- Sc2CrNi9 in P4/mmm, +0.5% uniaxial strain along [001]: BEEF-vdW D(E) averaged from about 0.4 eV below to about 0.4 eV above E_F 1.009 states/eV per atom, spin polarisation of the electronic states near the Fermi level 33.48 %, largest local spin magnetic moment μ_spin 1.731 Bohr magnetons, strain-induced change in total energy 0.153 meV per atom, uniaxial stress (tension positive) 0.708 GPa
- calcium metaniobate in P4/mmm: HSE06 hybrid DFT calculated lowest direct band-gap energy E_dir 3.573 eV
- lutetium thallium carbide (Lu3TlC) in Pm-3m: r2SCAN meta-GGA D(E) averaged from about 0.2 eV below to about 0.2 eV above E_F 0.082 states/eV per atom
- W-Al compound W5Al in C2/m: WC D(E) averaged from about 0.2 eV below to about 0.2 eV above E_F 0.535 states/eV per atom
- ordered Mg0.5Cd0.5Te in P4/mmm: HISS C13 34.71 GPa, C33 94.96 GPa, C44 29.34 GPa, polycrystalline Poisson's ratio ν (Hill average) 0.270, aggregate compressional wave velocity V_P 3.953 km s⁻¹, transverse elastic wave velocity in the polycrystal 2.220 km s⁻¹
- Ti-Ru compound TiRu3 in Imm2: PET-OMat-S (machine-learned potential) volume 14.2 A^3/atom
- 1T-hafnium diselenide, +1.5% uniaxial strain along [1-100]: r²SCAN+rVV10 m_h* (harmonic average over directions) 0.548 m0, strain-induced change in total energy 2.021 meV per atom, uniaxial stress (tension positive) 1.762 GPa
- In5N2PAs2 in Imm2: HSE06 hybrid DFT D(E) averaged from about 0.2 eV below to about 0.2 eV above E_F 0.015 states/eV per atom
- silver indium gallium selenide (Ag3InGa2Se6) in C2/m, +4.5% uniaxial strain along [100]: PET-MAD-S 1.6 (machine-learned potential) volume 21.4 A^3/atom
- RbPbCl3 in R-3c, on the lattice of RbPbBr3: r²SCAN+SOC m_h* (harmonic average over directions) 0.336 m0
- Li2AgTaSeS3 in Cm, Cm order with 100% unlike pairs: DFT (PBEsol) volume 27.3 A^3/atom
- ScTaCoSi2 in C2/m, +2% biaxial strain in the (010) plane: r2SCAN meta-GGA cell parameter a 9.691 angstrom, b-axis length 3.804 angstrom, cell length c 9.287 angstrom, ρ 7.549 g/cc, average distance from each atom to its closest neighbor 2.414 angstrom, shortest Sc–neighbor distance in the first coordination shell 2.642 angstrom
- Ge2BiO3 in C2/m: MVS D(E) averaged from about 0.4 eV below to about 0.4 eV above E_F 0.181 states/eV per atom
- Sr-Pt-Al compound SrPtAl in P213: DFT (PBEsol) volume 24.8 A^3/atom
- ordered HfRuSi0.5Ge1.5 in Amm2, on the lattice of Hf2Ni2SiGe3: r2SCAN meta-GGA D(E) averaged from about 0.2 eV below to about 0.2 eV above E_F 0.481 states/eV per atom
- Sc-Ag-Ga compound ScAgGa in P-62m: PET-OMat-S (machine-learned potential) G_Hill 39.68 GPa, Hill-averaged Young's modulus 102.7 GPa, C11 142.3 GPa, C12 55.18 GPa, C13 66.90 GPa, C33 93.98 GPa
- Cs2MoOCl5 in I4mm: r2SCAN meta-GGA magnetic moment per atom 0.11 μB per atom
- indium oxide in Cmc21, +1.5% biaxial strain in the (001) plane: r2SCAN meta-GGA (remark: doubtful) m_h* (harmonic average over directions) 2.675 m0
- YLuH2O2S2 in Pm: r2SCAN meta-GGA cell parameter a 5.406 angstrom, b-axis length 3.878 angstrom, cell length c 6.271 angstrom, ρ 4.989 g/cc, average distance from each atom to its closest neighbor 1.738 angstrom, lattice angle β of the conventional cell 113.6 °
- Cd-Au-Zn compound Cd2AuZn3 in R-3m: PET-OMat-S (machine-learned potential) C44 31.12 GPa, polycrystalline Poisson's ratio ν (Hill average) 0.379, aggregate compressional wave velocity V_P 3.212 km s⁻¹, transverse elastic wave velocity in the polycrystal 1.418 km s⁻¹, Debye temperature from elastic constants 182.5 K
- In3Al2N4As in Imm2, -0.8% biaxial strain in the (001) plane: HSE06 hybrid DFT D(E) averaged from about 0.2 eV below to about 0.2 eV above E_F 0.048 states/eV per atom
- Ag-Ni-Au compound Ag2NiAu9 in C2/m: optB86b-vdW calculated bandgap 0.00 eV
- bismuth lead oxide (Bi2PbO5) in Cmc21: MACE-MPA-0 (machine-learned potential) lowest zone-center optical phonon frequency (negative if imaginary) 51.29 1/cm
- cesium tin oxide (Cs2SnO2) in P-1: HSE06 hybrid DFT calculated bandgap 2.31 eV
- Mo-Ir-Rh-Cu compound Mo4IrRhCu2 in P4/mmm: PET-OMat-S (machine-learned potential) C44 125.2 GPa, polycrystalline Poisson's ratio ν (Hill average) 0.336
- ScAu4As2 in P42/mnm: DFT-LDA (remark: doubtful: it includes the strain energy of another functional's geometry) formation energy per atom -0.12 eV/atom
- C18H12N4 in P-1, +3% biaxial strain in the (001) plane, other dimensions held: DD-r²SCANH calculated bandgap 3.44 eV
- C10H6Ga2F4N4 in C2/m, -1.5% uniaxial strain along [001]: HISS calculated bandgap 5.38 eV
- ordered Ti2Al0.5Ga0.5C in P-6m2: LAK formation energy per atom -0.78 eV/atom
- Ba2OsP2 in I4/mmm, at 2 GPa: r2SCAN meta-GGA magnetic moment per atom 0.06 μB per atom
- yttrium indium oxide (Y6In2O) in Fm-3m: DFT (PBEsol) lowest zone-center optical phonon frequency (negative if imaginary) 59.29 1/cm
- K2SrPbSi2O7 in P3: DFT-LDA formation energy per atom -2.63 eV/atom